Task: estimate the GGA-PBEsol result for Sc2InS4 (space group No. 141).
Answer: density of states within about 0.4 eV of the Fermi level 0.394 states/eV per atom

Q: What does N12 give for a neutral Al vacancy in BaMgZn2Al2 (space group P-3m1) (24-atom cell)?
A: The density of states within about 0.4 eV of the Fermi level is 0.486 states/eV per atom.

Q: What does HSE give for a substitutional Ni impurity at the Pt site (site 4 of 4) in La7RuPt4 (space group No. 8) (1 in every 12 substituted)?
A: The density of states within about 0.4 eV of the Fermi level is 0.605 states/eV per atom.

Q: What does rVV10 give for a substitutional Re impurity at the Mn site in Ge2MnSe4 (space group No. 166) (1 in every 4 substituted)?
A: The density of states within about 0.4 eV of the Fermi level is 0.435 states/eV per atom and the largest spin moment on one atom is 3.240 μB.